Calculated properties

Within LAK on r2SCAN geometries, an O atom (bonded to 1 In, 1 Ga and 2 Zn; 3.25 Å from the defect) at interstitial H (charge -1; as H on metal; nearest metals Zn at 1.6 Å, Ga at 1.9 Å, Ga at 3.0 Å, Ga at 3.1 Å and Ga at 3.2 Å) in amorphous In-Ga-Zn oxide (In:Ga:Zn = 1:2:1) (remark: such values missed their lab check; a learned potential made the glass; usually not the lowest form at this charge) is found to have a quadrupole coupling C_Q of ¹⁷O of -2.60 MHz.
An O atom (bonded to 1 In and 2 Ga; 2.80 Å from the defect) at interstitial H (charge +1; as a hydroxyl; nearest metals Ga at 2.4 Å, Ga at 2.6 Å, In at 2.6 Å, Zn at 2.8 Å and In at 3.3 Å) in amorphous In-Ga-Zn oxide (In:Ga:Zn = 1:4:1) was studied in LAK on r2SCAN geometries (remark: such values missed their lab check; a learned potential made the glass; includes a lasting rearrangement of the glass), where its quadrupole coupling C_Q of ¹⁷O equals 5.64 MHz.
Within LAK on r2SCAN geometries, an O atom (bonded to 2 In and 2 Ga; 3.90 Å from the defect) at an O vacancy holding one H (charge -1; as H on metal; the missing O was bonded to 1 In, 1 Ga and 1 Zn; nearest metals In at 1.9 Å, Ga at 2.0 Å, Zn at 2.4 Å, In at 2.5 Å and Ga at 3.0 Å) in amorphous In-Ga-Zn-O (In:Ga:Zn = 3:2:1) (remark: such values missed their lab check; a learned potential made the glass; it may ionize in a larger cell; metals trap two of the electrons, and in HSE06 such forms are almost never as stable as charge +1; includes a lasting rearrangement of the glass) is found to have a quadrupole coupling C_Q of ¹⁷O of -3.03 MHz.
Within LAK on r2SCAN geometries, an O atom (bonded to 2 In and 2 Ga; 3.62 Å from the defect) at an O vacancy holding one H (charge -1; as H on metal; the missing O was bonded to 3 In and 1 Ga; nearest metals In at 1.6 Å, Ga at 1.7 Å, In at 2.4 Å, In at 2.4 Å and Ga at 3.6 Å) in amorphous indium gallium oxide with an atomic In:Ga ratio of 1:1 (remark: such values missed their lab check; a learned potential made the glass; metals trap two of the electrons, and in HSE06 such forms are almost never as stable as charge +1) is found to have a quadrupole coupling C_Q of ¹⁷O of 3.42 MHz.
Within LAK on r2SCAN geometries, an O atom (bonded to 2 In and 2 Zn at 2.01 to 2.13 Å) in amorphous In-Zn oxide (In:Zn = 2:1) (defect-free, quenched sample 6) (remark: such values missed their lab check; a learned potential made the glass) is found to have a quadrupole coupling C_Q of ¹⁷O of -2.07 MHz.
Within LAK on r2SCAN geometries, an O atom (bonded to 2 In and 2 Zn; 3.77 Å from the defect) at interstitial H (charge +1; as a hydroxyl; nearest metals Zn at 2.4 Å, Zn at 2.5 Å, Zn at 2.6 Å, In at 2.7 Å and Zn at 3.0 Å) in amorphous indium zinc oxide with an atomic In:Zn ratio of 1:2 (remark: such values missed their lab check; a learned potential made the glass) is found to have a quadrupole coupling C_Q of ¹⁷O of -2.20 MHz.
Within HSE06 on r2SCAN geometries, an O atom (bonded to 1 In and 2 Ga; 2.79 Å from the defect) at interstitial H (charge -1; as H on metal; nearest metals Zn at 1.7 Å, Ga at 2.0 Å, Zn at 2.0 Å, Ga at 3.1 Å and Zn at 3.2 Å) in amorphous In-Ga-Zn-O (In:Ga:Zn = 2:1:2) (remark: such values missed their lab check; a learned potential made the glass; usually not the lowest form at this charge) is found to have a quadrupole coupling C_Q of ¹⁷O of 5.22 MHz.
Within HSE06 on r2SCAN geometries, an O atom (bonded to 4 In; to 3 In without the defect; 3.35 Å from the defect) at an O vacancy (charge +2; the missing O was bonded to 2 In and 1 Ga; nearest metals Ga at 2.0 Å, In at 2.3 Å, In at 2.5 Å, Ga at 2.7 Å and In at 3.0 Å) in amorphous indium gallium oxide with an atomic In:Ga ratio of 2:1 (remark: such values missed their lab check; a learned potential made the glass) is found to have a quadrupole coupling C_Q of ¹⁷O of 3.25 MHz.
An O atom (bonded to 2 In and 2 Zn; 2.70 Å from the defect) (the lower in coupling of 2 such) at an O vacancy with one H 4.6 Å away (charge -1; as H on metal; the missing O was bonded to 3 In and 1 Zn; the metals nearest to the vacant site are In at 1.7 Å, In at 2.3 Å, In at 2.5 Å, In at 2.5 Å and Zn at 3.5 Å) in amorphous indium zinc oxide with an atomic In:Zn ratio of 1:1 was studied in LAK on r2SCAN geometries (remark: such values missed their lab check; a learned potential made the glass; it may ionize in a larger cell; metals trap two of the electrons, and in HSE06 such forms are almost never as stable as charge +1), where its quadrupole coupling C_Q of ¹⁷O equals -1.92 MHz.
Within r²SCAN, an O atom (bonded to 1 Ga and 3 Zn; to 1 Ga and 2 Zn without the defect; 3.74 Å from the defect) at an O vacancy holding two H (charge +2; as one H on metal and a hydroxyl; the missing O was bonded to 4 Zn; nearest metals Zn at 1.8 Å, Zn at 1.9 Å, Zn at 2.1 Å, Zn at 2.4 Å and Zn at 3.4 Å) in amorphous gallium zinc oxide with an atomic Ga:Zn ratio of 1:2 (remark: such values missed their lab check; a learned potential made the glass) is found to have a quadrupole coupling C_Q of ¹⁷O of 3.69 MHz and a field-gradient asymmetry η of 0.88.
An O atom (bonded to 1 In and 2 Ga; 2.46 Å from the defect) at an O vacancy holding one H (charge -1; as H on metal; the missing O was bonded to 1 In and 2 Ga; nearest metals Ga at 1.4 Å, Ga at 1.6 Å, In at 2.4 Å, Ga at 2.8 Å and Ga at 3.4 Å) in amorphous indium gallium oxide with an atomic In:Ga ratio of 1:5 was studied in r²SCAN (remark: such values missed their lab check; a learned potential made the glass; metals trap two of the electrons, and in HSE06 such forms are almost never as stable as charge +1), where its quadrupole coupling C_Q of ¹⁷O equals 5.33 MHz and its field-gradient asymmetry η equals 0.53.
An O atom (bonded to 2 Ga and 1 Zn; 2.87 Å from the defect) at an O vacancy with one H 3.9 Å away (charge -1; as H on metal; the missing O was bonded to 3 Ga; the metals nearest to the vacant site are Ga at 1.3 Å, Ga at 1.5 Å, Zn at 1.8 Å, Zn at 3.2 Å and Zn at 3.3 Å) in amorphous gallium zinc oxide with an atomic Ga:Zn ratio of 1:1 was studied in r²SCAN (remark: such values missed their lab check; a learned potential made the glass; metals trap two of the electrons), where its quadrupole coupling C_Q of ¹⁷O equals -5.15 MHz and its field-gradient asymmetry η equals 0.83.